Within HSE06, V3Te4 (space group P63/m) is found to have a density of states within about 0.4 eV of the Fermi energy of 0.264 states/eV per atom.

AgFe2IO6 (space group R3) was studied in MVS, where its magnetization M equals 0.00 μB/atom.

ordered Ta1.5Nb2.5Au (space group Amm2) was studied in r2SCAN+SOC (remark: doubtful: it includes the strain energy of another functional's geometry), where its heat of formation equals -0.09 eV/atom.

As measured, SiO2 (phase not stated) has a band gap of 9.0 eV (300 K). Within HSE06, SiO2 (space group I4/m) is found to have a calculated bandgap of 8.60 eV.

HfSe2Cl2 (space group P-1) was studied in HSE06+D3, where its calculated lowest direct band-gap energy E_dir equals 2.441 eV.

Within PBEsol, Sr2OBr2 (space group Ibam) is found to have a conduction-band effective mass of 0.33 m₀.

Hg4SnPb3S4 (space group P3m1) was studied in HSE12s, where its calculated lowest direct band-gap energy E_dir equals 0.390 eV.

ordered In0.2Ga0.6Al0.2N (space group R3m) (-0.8% (0001) biaxial strain) was studied in PBEsol, where its lowest zone-center optical phonon frequency (negative if imaginary) equals 66.19 cm-1.